First-principles data

formula, space group, theory, mean atomic volume [Å³/atom]
LaNiP, P63/mmc, DFT (r2SCAN), 19.2
MgSO3 (magnesium sulphite), "Pnma, orthorhombic", DFT (r2SCAN), 10.8